PBE0-D3(BJ)//ωB97X-D3(BJ) run on electron-impact cracking of Mg(CF₃)₂ gas to Mg(CF₃)⁺ + CF₃ + 2e⁻ (remark: not checked against measurements) finished: thermodynamic threshold energy at 0 K = 10.08 eV
ωB97M-V//ωB97X-D3(BJ) run on gas-phase dissociative ionization e⁻ + WCl5(NHMe2) → WCl5⁺ + HNMe2 + 2 e⁻ (remark: not checked against measurements; far from the other functionals) finished: thermodynamic threshold energy at 0 K = 10.19 eV
PBE0-D3(BJ)//ωB97X-D3(BJ) run on gas-phase dissociative ionization e⁻ + SeH(iPr) → Se(iPr)⁺ + H + 2 e⁻ (remark: not checked against measurements) finished: thermodynamic threshold energy at 0 K = 11.59 eV
CCSD(T)//ωB97X-D3(BJ) run on the gas-phase dissociative ionization e⁻ + Nb(SH)4 → Nb(SH)3 + SH⁺ + 2 e⁻ (remark: not checked against measurements) finished: thermodynamic threshold energy at 0 K = 13.84 eV
CCSD(T)//ωB97X-D3(BJ) run on dissociative attachment process e + GeBr₂I₂ → I + GeBr₂I⁻ in the gas phase (remark: not checked against measurements) finished: thermodynamic threshold energy at 0 K = -1.47 eV
ωB97M-V//ωB97X-D3(BJ) run on gas-phase dissociative ionization e⁻ + GeMe(NH2)3 → Ge(NH2)3⁺ + CH3 + 2 e⁻ (remark: not checked against measurements) finished: thermodynamic threshold energy at 0 K = 9.36 eV
r2SCAN-D4//ωB97X-D3(BJ) run on gas-phase dissociative electron attachment e⁻ + GaF3(OMe2) → GaF2(OMe2) + F⁻ (remark: not checked against measurements) finished: thermodynamic threshold energy at 0 K = 2.21 eV
ωB97M-V//ωB97X-D3(BJ) run on electron-impact cracking of Ir(CO)(NO) gas to Ir(NO)⁺ + CO + 2e⁻ (remark: not checked against measurements; unsure, as CCSD(T) disagrees; includes a large, rough spin-orbit shift) finished: thermodynamic threshold energy at 0 K = 10.23 eV
r2SCAN-D4//ωB97X-D3(BJ) run on dissociative attachment process e + ReBr₄ → Br + ReBr₃⁻ in the gas phase (remark: not checked against measurements) finished: thermodynamic threshold energy at 0 K = 0.59 eV
ωB97M-V//ωB97X-D3(BJ) run on the gas-phase dissociative ionization e⁻ + PH2Br → PH2 + Br⁺ + 2 e⁻ (remark: not checked against measurements) finished: thermodynamic threshold energy at 0 K = 14.42 eV
PBE0-D3(BJ)//ωB97X-D3(BJ) run on the gas-phase dissociative electron attachment e⁻ + PtH2 → PtH + H⁻ (remark: not checked against measurements; includes a large, rough spin-orbit shift) finished: thermodynamic threshold energy at 0 K = 2.34 eV
PBE0-D3(BJ)//ωB97X-D3(BJ) run on BCl(OH)⁺ + Cl + 2e⁻ channel in electron ionization of gaseous BCl₂(OH) (remark: not checked against measurements) finished: thermodynamic threshold energy at 0 K = 12.22 eV
CCSD(T)//ωB97X-D3(BJ) run on dissociative electron ionisation of an isolated ZrFCl₃ molecule giving neutral ZrFCl₂, Cl⁺ and 2 outgoing electrons (remark: not checked against measurements) finished: thermodynamic threshold energy at 0 K = 17.84 eV
ωB97M-V//ωB97X-D3(BJ) run on dissociative attachment process e + RhHCl₂ → H + RhCl₂⁻ in the gas phase (remark: not checked against measurements; a ground state's spin is unsure) finished: thermodynamic threshold energy at 0 K = -1.14 eV
CCSD(T)//ωB97X-D3(BJ) run on dissociative electron ionisation of an isolated SiCl₂Br₂ molecule giving neutral SiCl₂Br, Br⁺ and 2 outgoing electrons (remark: not checked against measurements) finished: thermodynamic threshold energy at 0 K = 15.53 eV
ωB97M-V//ωB97X-D3(BJ) run on electron-impact cracking of CoCl(NH₂) gas to CoCl⁺ + NH₂ + 2e⁻ (remark: not checked against measurements) finished: thermodynamic threshold energy at 0 K = 12.02 eV